YScMn2Si2 (space group P4mm) | r²SCAN | shortest Mn–Si bond length: 2.52 angstrom | shortest Sc–Si bond length: 2.88 angstrom | shortest Y–Si bond length: 2.92 angstrom
Na2SrNpTe4 (space group P2/m) | r2SCAN+rVV10 | electron mass parallel to the b-axis: 1.8 mₑ | me* at 14° from a: 14 mₑ | electron effective mass along a direction 14° from the reciprocal axis c*: 36 mₑ
PdAu6 (space group R-3m) | r²SCAN | unscreened intraband plasma energy: 7.54 eV | minimum unscreened plasma energy over polarizations: 7.04 eV | localized surface plasmon resonance quality factor −ε1/ε2 at 633 nm: 0.99 | solar energy absorption of an opaque layer: 25 % | VLT (10 nm film): 37 % | spectral width of the indefinite-permittivity range: 0.00 eV
needle-like SrHfSe3 (space group Pnma) | r2SCAN+rVV10 | Hf quadrupolar coupling magnitude: 787 MHz | frequency of the uppermost Hf NQR line: 165 MHz
CaMgIr (space group P-62m) | r²SCAN | shortest Mg–Ir bond length: 2.73 angstrom | shortest Ca–Ir bond length: 2.97 angstrom
Cs2Ac2PaSe6 (space group C2/m) | r2SCAN+rVV10 | theoretical smallest valence-to-conduction band separation at the same k-point: 0.96 eV | theoretical SOC-corrected band gap: 0.77 eV
Ti2Ag (space group Cmcm) | r²SCAN | cell volume per atom: 17.2 Å^3/atom
LiInRh4O8 (space group F-43m) | r²SCAN | electron density-of-states effective mass: 1.1 mₑ | effective density of states for electrons at T = 300 K: 2.9e+19 cm^-3 | gap to the next-higher conduction band: 0.83 eV | effective mass of holes: 3.4 mₑ | hole DOS mass mdh: 9.2 mₑ | NV (300 K): 7e+20 cm^-3